intermetallic La8CoIrPt2 (P2/m) by r²SCAN -> mean Bader atomic volume of lanthanum 30.0 Å³, mean Bader atomic volume of cobalt 30.0 Å³, mean Bader atomic volume of iridium 39.6 Å³, mean Bader atomic volume of platinum 40.2 Å³
intermetallic LaMgRh (Pnma) by r²SCAN -> mean Bader atomic volume of lanthanum 23.6 Å³, mean Bader atomic volume of magnesium 8.0 Å³, mean Bader atomic volume of rhodium 36.1 Å³
V4Cr3Co (Pmmm) by r²SCAN -> mean Bader atomic volume of vanadium 11.0 Å³, mean Bader atomic volume of chromium 13.5 Å³, mean Bader atomic volume of cobalt 15.1 Å³
zinc gallium vanadium oxide (Zn2GaV3O11) (P-1) by r²SCAN -> mean Bader atomic volume of zinc 9.8 Å³, mean Bader atomic volume of gallium 7.0 Å³, mean Bader atomic volume of vanadium 7.2 Å³, mean Bader atomic volume of oxygen 14.2 Å³
nickel gold arsenide (Ni3AuAs8) (R-3) by r²SCAN -> mean Bader atomic volume of nickel 11.8 Å³, mean Bader atomic volume of gold 19.6 Å³, mean Bader atomic volume of arsenic 18.3 Å³
PtAu3Zn8 (Fmmm) by r²SCAN -> mean Bader atomic volume of platinum 23.1 Å³, mean Bader atomic volume of gold 23.6 Å³, mean Bader atomic volume of zinc 14.1 Å³
F1 Rb3 Se1 (Pm-3m) by r2SCAN+rVV10 -> mean Bader atomic volume of rubidium 27.4 Å³, mean Bader atomic volume of selenium 53.9 Å³, mean Bader atomic volume of fluorine 14.9 Å³
indium tin bromide (In2SnBr6) (R3) by r2SCAN+rVV10 -> mean Bader atomic volume of indium 23.4 Å³, mean Bader atomic volume of tin 27.8 Å³, mean Bader atomic volume of bromine 36.1 Å³
titanium gallium carbide (Ti2GaC) (R3m) by r²SCAN -> mean Bader atomic volume of titanium 9.9 Å³, mean Bader atomic volume of gallium 21.8 Å³, mean Bader atomic volume of carbon 12.9 Å³
thallium plutonium hafnium sulfide (Tl3Pu2HfS6) (C2/m) by r2SCAN+rVV10 -> mean Bader atomic volume of thallium 29.3 Å³, mean Bader atomic volume of plutonium 20.9 Å³, mean Bader atomic volume of hafnium 12.8 Å³, mean Bader atomic volume of sulfur 27.1 Å³
intermetallic Y6Rh2Ga (Immm) by r²SCAN -> mean Bader atomic volume of yttrium 21.1 Å³, mean Bader atomic volume of rhodium 31.4 Å³, mean Bader atomic volume of gallium 39.4 Å³
rubidium thallium nickel bromide (RbTlNiBr6) (P312) by r2SCAN+U+rVV10 -> mean Bader atomic volume of rubidium 29.3 Å³, mean Bader atomic volume of thallium 19.5 Å³, mean Bader atomic volume of nickel 11.2 Å³, mean Bader atomic volume of bromine 37.7 Å³
Ca2Ag4In5 (Immm) by r²SCAN -> mean Bader atomic volume of calcium 15.3 Å³, mean Bader atomic volume of silver 23.4 Å³, mean Bader atomic volume of indium 26.0 Å³
MgGaRhO4 (Imma) by r²SCAN -> mean Bader atomic volume of magnesium 4.4 Å³, mean Bader atomic volume of gallium 9.0 Å³, mean Bader atomic volume of rhodium 11.5 Å³, mean Bader atomic volume of oxygen 12.1 Å³
intermetallic Hf2Ir5Ga (Pbam) by r²SCAN -> mean Bader atomic volume of hafnium 11.0 Å³, mean Bader atomic volume of iridium 17.9 Å³, mean Bader atomic volume of gallium 11.4 Å³
Ba1 O7 Te2 Zn1 (Ama2) by r²SCAN -> mean Bader atomic volume of barium 24.1 Å³, mean Bader atomic volume of zinc 9.9 Å³, mean Bader atomic volume of tellurium 13.0 Å³, mean Bader atomic volume of oxygen 13.8 Å³
intermetallic La5CoIn2 (Pbam) by r²SCAN -> mean Bader atomic volume of lanthanum 28.3 Å³, mean Bader atomic volume of cobalt 29.2 Å³, mean Bader atomic volume of indium 41.2 Å³
intermetallic LaGa3 (P63/mmc) by r²SCAN -> mean Bader atomic volume of lanthanum 23.3 Å³, mean Bader atomic volume of gallium 21.1 Å³
CaZn4Sn3 (P4/mmm) by r²SCAN -> mean Bader atomic volume of calcium 16.9 Å³, mean Bader atomic volume of zinc 19.1 Å³, mean Bader atomic volume of tin 30.1 Å³
thallium copper cadmium chloride (Tl2CuCdCl6) (I4/m) by r2SCAN+U+rVV10 -> mean Bader atomic volume of thallium 30.2 Å³, mean Bader atomic volume of copper 10.9 Å³, mean Bader atomic volume of cadmium 15.4 Å³, mean Bader atomic volume of chlorine 27.0 Å³
scandium zirconium tin carbide (ScZrSnC) (P-3m1) by r²SCAN -> mean Bader atomic volume of scandium 10.9 Å³, mean Bader atomic volume of zirconium 14.2 Å³, mean Bader atomic volume of tin 31.0 Å³, mean Bader atomic volume of carbon 16.7 Å³
intermetallic CoIr3 (Pmmm) by r²SCAN -> mean Bader atomic volume of cobalt 9.6 Å³, mean Bader atomic volume of iridium 14.8 Å³
intermetallic Nb2Mo3 (P4/mmm) by r²SCAN -> mean Bader atomic volume of niobium 14.9 Å³, mean Bader atomic volume of molybdenum 17.5 Å³
C12H32CaO19 (C2) by r2SCAN+rVV10 -> mean Bader atomic volume of calcium 11.8 Å³, mean Bader atomic volume of hydrogen 3.3 Å³, mean Bader atomic volume of carbon 5.9 Å³, mean Bader atomic volume of oxygen 16.1 Å³